{"compound": "monoclinic Cu2CdSiSeTe3", "space_group": "Cm, monoclinic", "method": "GGA-PBEsol", "remark": "without LO-TO splitting", "highest zone-center phonon [cm-1]": 364}
{"compound": "monoclinic PdAu4Sn", "space_group": "C2/m, monoclinic", "system": "under biaxial strain of +1.5% in the (010) plane", "method": "SevenNet-l3i5 (machine-learned potential)", "remark": "without LO-TO splitting", "highest zone-center phonon [cm-1]": 119}
{"compound": "orthorhombic Co2RhNi3Mg6", "space_group": "Immm, orthorhombic", "system": "under biaxial strain of +1% in the (001) plane", "method": "r²SCAN", "remark": "without LO-TO splitting", "highest zone-center phonon [cm-1]": 339}
{"compound": "tetragonal MgRh2PdB", "space_group": "P4/mmm, tetragonal", "method": "SevenNet-l3i5 (machine-learned potential)", "remark": "without LO-TO splitting", "highest zone-center phonon [cm-1]": 634}